{"formula": "Cs2HF", "sg": "#166", "case": "neutral cesium-site vacancy (V_{Cs}), supercell of 28 atoms", "xc": "DFT (PBEsol)", "average outward breathing displacement of the defect's nearest neighbours [Å]": 0.299, "maximum atomic displacement in the host lattice [Å]": 0.332}
{"formula": "SrMgSe2", "sg": "P4/mmm", "xc": "rev-vdW-DF2", "volume per atom [Å^3/atom]": 27.0}